Simulation summary

tetragonal Ti5Si4 (001)/cubic BaSe (100) stack by r2SCAN+rVV10 (remark: this method failed a lab check: work of separation) => separation work 1.45 J m-2
Fm-3m BaF2(110) on C2/m AlNbO4(110) by r2SCAN+rVV10 => separation work 0.997 J m-2, shortest film–substrate distance 1.82 Å, interface dipole Δ -2.44 eV
Fm-3m CaF2(111) on F-43m GaP(111)B, fit 2 by r2SCAN+rVV10 => separation work 0.530 J m-2, shortest film–substrate distance 1.91 Å, interface dipole Δ -0.674 eV
Fm-3m AgCl(100) on Cmcm Sr2Ta2O7(010) by r2SCAN+rVV10 => separation work 0.727 J m-2, shortest film–substrate distance 2.42 Å, interface dipole Δ 0.0588 eV
α-Al (111)/β-Ta2N (11-2-1) stack by r2SCAN+rVV10 => separation work 3.12 J m-2, shortest film–substrate distance 2.66 Å, contact potential difference -0.209 eV
fcc Au (100)/orthorhombic TlF3 (010) stack by r2SCAN+rVV10 (remark: this method failed a lab check: work of separation) => separation work 0.860 J m-2
P-3m1 Nd2O3(01-11) on Pbam Ca2SnO4(010), fit 2 by r2SCAN+rVV10 => separation work 1.73 J m-2, shortest film–substrate distance 2.03 Å, interface dipole Δ -1.22 eV
orthorhombic Sb2S3 (100)/cubic La2O3 (110) stack by r2SCAN+rVV10 => separation work 0.646 J m-2, shortest film–substrate distance 1.99 Å, interface dipole Δ 1.71 eV
rock-salt KF (100)/cubic LiBr (100) stack by r2SCAN+rVV10 => separation work 0.311 J m-2, shortest film–substrate distance 2.86 Å, interface dipole Δ -1.78 eV
R-3m LiPb(01-12) on C2/c Ta2O5(100) by r2SCAN+rVV10 (remark: this method failed a lab check: work of separation) => separation work 0.958 J m-2
hexagonal NiSb (10-11)/monoclinic HfO2 (111) stack by r2SCAN+rVV10 (remark: this method failed a lab check: work of separation) => separation work 1.07 J m-2
hexagonal WSe2 (0001)/hexagonal CdSe (0001)A stack by r2SCAN+rVV10 => separation work 0.193 J m-2, shortest film–substrate distance 3.22 Å, interface dipole Δ -0.0149 eV
rhombohedral BaTiO3 (11-20)/trigonal Cs2PtC2 (10-10) stack by r2SCAN+rVV10 => separation work 0.397 J m-2, shortest film–substrate distance 2.86 Å, interface dipole Δ 1.78 eV
rock-salt MgO (100)/stannite Cu2CdGeTe4 (001) stack by r2SCAN+rVV10 => separation work 0.413 J m-2, shortest film–substrate distance 2.04 Å, interface dipole Δ -0.800 eV
cubic TmMg (110)/cubic CoSi2 (110) stack by r2SCAN+rVV10 => separation work 3.90 J m-2, shortest film–substrate distance 2.66 Å, contact potential difference -1.19 eV
antifluorite Na2O (111)/anti-Ruddlesden-Popper Ca4P2O (101) stack by r2SCAN+rVV10 => separation work 0.763 J m-2, shortest film–substrate distance 2.26 Å, interface dipole Δ -1.84 eV
tetragonal Hf5Te4 (110)/monoclinic AlNbO4 (20-1) stack by r2SCAN+rVV10 (remark: this method failed a lab check: work of separation) => separation work 1.26 J m-2
P213 OsSi(100) on P213 RuSi(100) by r2SCAN+rVV10 => separation work 5.36 J m-2, shortest film–substrate distance 2.37 Å, interface dipole Δ 0.214 eV
hexagonal V2AlC (0001)/hexagonal BN (0001) stack, lattice match 2 by r2SCAN+rVV10 (remark: this method failed a lab check: work of separation) => separation work 1.02 J m-2
R-3m Bi(01-12) on Pm-3m BaSnO3(100) by r2SCAN+rVV10 (remark: this method failed a lab check: work of separation) => separation work 0.705 J m-2
Fm-3m Pt(111) on P-3m1 Ta2C(01-11) by r2SCAN+rVV10 => separation work 4.62 J m-2, shortest film–substrate distance 2.25 Å, contact potential difference 1.29 eV
rock-salt MgO (100)/pyrite-type RuTe2 (100) stack by r2SCAN+rVV10 => separation work 0.377 J m-2, shortest film–substrate distance 3.10 Å, interface dipole Δ -0.201 eV
hexagonal Mg (10-10)/orthorhombic Fe3Al2Si4 (001) stack by r2SCAN+rVV10 => separation work 2.20 J m-2, shortest film–substrate distance 2.52 Å, contact potential difference -0.369 eV
Fm-3m CsF(100) on P-3m1 Ba5Nb4O15(0001) by r2SCAN+rVV10 => separation work 0.643 J m-2, shortest film–substrate distance 2.59 Å, interface dipole Δ -0.686 eV